Within r2SCAN+rVV10 shifted to the HSE06 gap, monoclinic UCs3Se4 (No. 13) is found to have a calculated optical absorption onset relative to E_g of 0.17 eV, a threshold energy for direct absorption of 10 per micrometer of 2.49 eV, a direct contribution to the absorption coefficient at 589 nm of 0.77 per μm and a photovoltaic efficiency limit of a 0.5 μm film from direct optical transitions of 19.4 %.
monoclinic PtZnCa2O6 (No. 14) was studied in HSE06, where its calculated min. direct gap equals 0.50 eV.
cubic MnCe2O4 (No. 227) was studied in r2SCAN+U, where its calculated min. direct gap equals 0.57 eV.
Within r2SCAN+rVV10, gray As (R-3m) is found to have an imaginary part of the interband dielectric function at 0.5 eV of 34, an imaginary part of the interband dielectric function at 0.75 eV of 32, an imaginary part of the interband dielectric function at 1 eV of 28, an imaginary part of the interband dielectric function at 1.25 eV of 25, an imaginary part of the interband dielectric function at 1.5 eV of 25 and an imaginary part of the interband dielectric function at 2 eV of 23.